Simulation summary

compound & symmetry & system & functional & remark & calculated band gap [eV] \\
\hline
Fr4Na4Te3Se & I4mm & +3% uniaxial strain along [110] & r2SCAN+D3(BJ) & - & 2.19 \\
BaOsAsO6 & P312 & - & BLYP & not the ground state & 0.00 \\